Q: What does rev-vdW-DF2 give for the reaction Mo((CH3)3CN)2(N(CH3)2)2(g) + 2 SiH4(g) → MoSi2(s) + 2 (CH3)3CNH2(g) + 2 CH3NCH2(g) + 3 H2(g) (remark: this method missed its lab check, putting depositions too far uphill)?
A: The ΔE_elec of reaction is -0.92 eV, the free energy change of the reaction at 200 °C, 1 bar of each gas is -3.45 eV, the free energy change of the reaction at 300 °C, 1 bar of each gas is -3.96 eV and the free energy change of the reaction at 400 °C, 1 bar of each gas is -4.48 eV.